First-principles data

Task: estimate the r2SCAN ΔSCF result for Au substituting for Ti (Au_Ti) in antiferrodistortive SrTiO3 (charge -3, atom: Ti with 6 O at 1.75 to 2.10 Å, 4.6 Å from the defect) (remark: such values missed their lab check, which had only other elements).
Answer: initial-state term of ΔEB(Ti 2p) (defective minus perfect crystal) -0.73 eV